Simulation summary

According to r²SCAN+U, rhombohedral MnIO₂ (space group R-3m, #166) has an EFG V_zz (Mn) of 3.67 ×10²¹ V/m², an EFG asymmetry (Mn) of 0.00, a Mn NQCC (absolute value) of 29.3 MHz, a highest pure quadrupole resonance frequency of manganese of 8.79 MHz, an EFG V_zz (I) of 124 ×10²¹ V/m² and an EFG asymmetry (I) of 0.00. At the r²SCAN level, hexagonal Al₆B₅O₁₅F₃ (space group P6₃/m, #176) shows a VB1–VB2 splitting of 0.00 eV. According to r²SCAN, tetragonal tungsten bronze Ta₅Ba₃O₁₅ has a compression modulus of 188 GPa. In experiments on Ga9Rh2 (Ga9Rh2 type, Pc), the Debye temperature is 324 K. At the r²SCAN level, monoclinic Ga₉Rh₂ (space group P2₁/c, #14) (remark: metallic, and in good metals electrons carry most of the heat) shows a B/G ratio of 1.78, a longitudinal wave velocity of 4.74 km/s, a shear-wave speed c_s of 2.69 km/s, an average acoustic velocity of 2.99 km/s, a Debye temperature (Θ_D) of 351 K and a κ_L,min of 0.88 W/(m K). According to HSE06, Ni2CoBr6 (space group C2/m) has a calculated min. direct gap of 3.48 eV. According to r²SCAN, hexagonal AgCaSb (space group P-62m, #189) has a volume-normalized absorption cross section of a small nanosphere in water (400–700 nm) of 8.2 μm²/μm³ and a volume-normalized absorption cross section of a small nanosphere in water (700–1350 nm) of 1.2 μm²/μm³. At the r²SCAN+rVV10 level, Ruddlesden-Popper cesium tetrachlorocadmate shows an elastic stiffness C11 of 44.8 GPa, an elastic stiffness C12 of 10.9 GPa, an elastic stiffness C13 of 14.1 GPa, an elastic stiffness C33 of 44.7 GPa, an elastic stiffness C44 of 3.1 GPa and an elastic stiffness C66 of 11.0 GPa. According to r²SCAN+rVV10, tetragonal Ba₂Se₃ (space group I4₁md, #109) has a modulus of rigidity (G) of 17.3 GPa, a Young's modulus E of 44.6 GPa, a Poisson's ratio ν of 0.29, a mass density of 5.36 g/cm3, a bulk modulus under hydrostatic loading of 34.6 GPa and a universal anisotropy index A^U of 0.60. According to r²SCAN, tetragonal AlCrY₂C (space group P4/mmm, #123) has a maximum integrated spin magnetization within an atomic sphere of 2.28 μ_B. At the r²SCAN level, Lu2Ti2O7 (space group P21) shows a n(Lu 5d) per atom summed over filled states of 1.1, a lutetium 5d band centre (filled states only, valence band top at zero) of -2.80 eV, a n(Lu 4f) per atom summed over filled states of 14, a lutetium 4f band centre (filled states only, valence band top at zero) of -1.74 eV, a n(Ti 3d) per atom summed over filled states of 2.0 and a titanium 3d band centre (filled states only, valence band top at zero) of -3.05 eV. At the HSE06 level, monoclinic Rb₄SiO₄ (rubidium orthosilicate) (space group C2/c, #15) shows a calculated band-gap energy of 4.15 eV. At the r²SCAN level, Sn2Ge2O7 (space group P-1) shows a mean Bader basin volume V_Bader of Sn of 16.2 Å^3, a mean Bader basin volume V_Bader of Ge of 7.8 Å^3 and a mean Bader basin volume V_Bader of O of 14.6 Å^3. According to r²SCAN+rVV10, PbZnCl4 (space group I41/amd) has a mean Bader basin volume V_Bader of Pb of 22.7 Å^3, a mean Bader basin volume V_Bader of Zn of 12.7 Å^3 and a mean Bader basin volume V_Bader of Cl of 32.8 Å^3. According to r²SCAN+U+rVV10, monoclinic Fe₂TlKCl₈ (space group C2/m, #12) has a calculated min. direct gap of 2.59 eV and a calculated band-gap energy (incl. SOC) of 2.53 eV. According to r²SCAN, LaIr6Sn4 (space group P-6m2) has an unscreened free-carrier plasma energy ħω_p of 2.76 eV, a minimum unscreened plasma energy over polarizations of 2.51 eV, a lowest-energy plasmon of 17.66 eV, a solar absorptance α_s (opaque) of 47 %, a luminous transmittance T_lum for a 10 nm thin film of 23 % and a hyperbolic window width of 0.00 eV. According to r²SCAN+rVV10, Nb3SeI3Cl4 (space group P3m1) has a volume per atom of 26.6 Å3/atom. At the r²SCAN+rVV10 shifted to the HSE06 gap level, monoclinic Cs₃AsTe₃ (space group C2/m, #12) shows a calculated absorption onset energy minus bandgap of 0.04 eV, an absorption threshold for vertical transitions at α = 10 μm⁻¹ of 2.64 eV, a direct absorption coefficient at 589 nm of 6.9 per μm and an ideal solar cell efficiency for a 0.5 μm thick absorber with direct absorption only of 23.3 %. According to r²SCAN, orthorhombic Au₅Ca₆P (space group Immm, #71) has a mean Bader basin volume V_Bader of Ca of 13.7 Å^3, a mean Bader basin volume V_Bader of Au of 32.5 Å^3 and a mean Bader basin volume V_Bader of P of 33.1 Å^3. At the r²SCAN level, Co14NiPt (space group Amm2) shows a magnetic polarization J of 1.73 T and a spin polarisation at the Fermi level of -69 %. At the r²SCAN+rVV10 level, triclinic C₁₁H₁₇F₃N₂O₂ (space group P-1, #2) shows a n(N 2p) per atom summed over filled states of 3.5, a nitrogen 2p band centre (filled states only, valence band top at zero) of -4.98 eV, a n(F 2p) per atom summed over filled states of 5.1 and a fluorine 2p band centre (filled states only, valence band top at zero) of -6.44 eV. According to r²SCAN, monoclinic Au₃Ca₆N (space group P2₁/c, #14) has a calcium 3d density of states at the Fermi energy per eV per calcium atom of 0.31, a gold 5d density of states at the Fermi energy per eV per gold atom of 0.019 and a nitrogen 2p density of states at the Fermi energy per eV per nitrogen atom of 0.13. According to r²SCAN, orthorhombic ZnPd₃Ni₂ (space group Cmmm, #65) has a product of resistivity and electron mean free path along the least favourable axis of 17.0 ×10⁻¹⁶ Ω m² and a spin polarization of the current of 58 %. At the r²SCAN level, monoclinic Fe₂TaB₂ (space group P2₁/m, #11) shows a product of resistivity and electron mean free path along the least favourable axis of 24.6 ×10⁻¹⁶ Ω m² and a spin polarization of the current of 11 %. At the r²SCAN level, monoclinic Au₄Pd₂Ba₃ (space group C2/m, #12) shows a mean Bader charge on barium atoms of 1.36 e, a mean Bader charge on palladium atoms of -0.60 e and a mean Bader charge on gold atoms of -0.72 e.